Computed values

SiO2(101) surface (α-cristobalite) bearing 4.9 OH/nm² as single silanols, reaction O-HfCl3* + tBuOH → O-HfCl2(OtBu)* + HCl (co-reactant's ligand exchange; following O-H* + HfCl4 → O-HfCl3* + HCl; the grafted Hf is bonded to one O and one OH of the surface), 1.63 nm² slab cell
functional: HSE06-D3(BJ)//r2SCAN+rVV10
remark: r2SCAN+rVV10 missed its lab check on barriers
Ea from the adsorbed state: 0.85 eV
relative energy of the transition state (zero = separated reactants): -0.27 eV
reverse activation barrier measured from the adsorbed final state: 0.04 eV
max(Ej − Ei) over all states i and later states j of the reaction path, including the desorbed state: 1.22 eV

F-terminated Si(100)-(2×1) (one F per dimer atom), etch step (*Si)SiF3 + HCl(g) → *SiH + SiClF3(g) (HCl breaking the last Si-Si back bond; once the site has reacted with 2 F2), periodic slab with a lateral area of 1.18 nm²
functional: HSE06-D3(BJ)//r2SCAN+rVV10 with a CCSD(T) cluster correction
remark: r2SCAN+rVV10 missed its lab check on barriers
Ea (from the adsorbed state): 2.03 eV
transition state energy ETS referenced to the free reactants: 1.90 eV
max(E_later − E_earlier) over all pairs of states on the reaction pathway, desorption included: 2.03 eV